DFT results

At the r2SCAN level, Ti$_5$V$_3$C$_4$ (Cm) shows a density of states within about 0.4 eV of the Fermi level of 0.685 states/eV per atom.
According to AM05, the (101) surface of Ta2Ru3Al (P4/mmm) (8.8 Å film) (remark: doubtful: it includes the strain energy of another functional's geometry) has a surface energy of 3.4 J/m2.
According to PBEsol, Mn$_3$VCr$_3$Ru (Pmmm) (remark: doubtful) has a bulk modulus of 191 GPa.
According to PBEsol, the neutral point defect V$_{\mathrm{Y}}$ in Mg$_2$YPd$_4$Sn (R$\bar{3}$m) (32-atom cell) has a density of states within about 0.4 eV of the Fermi level of 0.385 states/eV per atom.